First-principles data

Crystal & Space group & System & Theory & Mean outward shift of the defect site's first shell of neighbours [Å] & Largest shift of a host atom [Å] \\
\hline
orthorhombic Sc$_5$Si$_2$Bi & Fmmm, no. 69 & Si$_{Bi}^{×}$, 32-atom cell & r²SCAN & -0.111 & 0.124 \\
monoclinic Mg$_3$Sn$_5$O$_8$ & Pm, no. 6 & V$_{Sn}^{×}$ (site 5 of 5), 32-atom cell & r²SCAN+D3(BJ) & 0.207 & 0.711 \\
rhombohedral Ti$_4$Zr$_2$C$_5$ & R$\bar{3}$m, no. 166 & Zr$_{Ti}^{×}$ (site 1 of 2), 33-atom cell & r²SCAN & 0.117 & 0.130 \\
cubic ZrCd$_3$ & Pm$\bar{3}$m, no. 221 & V$_{Cd}^{×}$, 32-atom cell & r²SCAN & -0.027 & 0.030 \\
hexagonal PtPd & P$\bar{6}$m2, no. 187 & V$_{Pt}^{×}$, 36-atom cell & r²SCAN & -0.063 & 0.076 \\
InSb5Te9 & P3m1 & neutral Te vacancy (site 5 of 9), 45-atom cell & r²SCAN+D3(BJ) & -0.108 & 0.182 \\
orthorhombic Pd$_{14}$ZnAs & Amm2, no. 38 & Zn$_{Pd}^{×}$ (site 2 of 7), 32-atom cell & r²SCAN & -0.028 & 0.122 \\
hexagonal Zr$_{10}$Ga$_3$Bi$_3$ & P$\bar{6}$2m, no. 189 & Ga$_{Zr}^{×}$ (next to 3 Bi, 2 Ga and 10 Zr), 32-atom cell & r²SCAN & 0.025 & 0.387 \\
rhombohedral Nb$_2$W$_3$Mo$_2$ & R$\bar{3}$m, no. 166 & V$_{W}^{×}$ (next to 6 Mo and 2 W), 28-atom cell & r²SCAN & 0.016 & 0.041 \\
triclinic Ga$_3$AlN$_2$Sb$_2$ & P1, no. 1 & V$_{N}^{×}$ (site 2 of 4), 32-atom cell & r²SCAN & -0.017 & 0.406 \\
tetragonal FeCoNiGa & I$\bar{4}$m2, no. 119 & Fe$_{Ga}^{×}$, 32-atom cell & PBEsol & -0.023 & 0.046 \\
tetragonal Cu$_9$Zn$_2$Ge & P4/mmm, no. 123 & V$_{Ge}^{×}$, 48-atom cell & r²SCAN & -0.039 & 0.068 \\